Simulation summary

MnFe [Pm$\bar{3}$m] / DFT-r2SCAN / largest local moment: 3.26 μB / volume magnetization μ$_{0M}$: 0.00 T / magnitude of the spin polarisation P at the Fermi energy: 0.00 % / lowest energy among non-FM spin configurations, referenced to FM: -123 meV per magnetic atom